| crystal | symmetry | system | theory | defect formation energy [eV] |
|---|---|---|---|---|
| ordered Ta0.125Nb0.875 | I4/mmm, tetragonal | neutral Nb vacancy defect (Vac_Nb) (site 1 of 3), 32-atom cell, Ta-rich | PET-MAD-S 1.6 (machine-learned potential) | 2.8 |
| BaScIrO6 | P312 | neutral H interstitial, 27-atom cell, from the pure elements | MACE-MPA-0 (machine-learned potential) | -1.6 |
| Li2CuRhO4 (lithium copper rhodium oxide) | P2/m, monoclinic | neutral Li vacancy defect (Vac_Li) (6-fold site), 32-atom cell, from the pure elements | r2SCAN+D3(BJ) | 3.8 |
| Lu2ZnO4 (lutetium zinc oxide) | C2/m, monoclinic | neutral O vacancy defect (Vac_O) (site 3 of 4), 28-atom cell, from the pure elements | r²SCAN | 4.8 |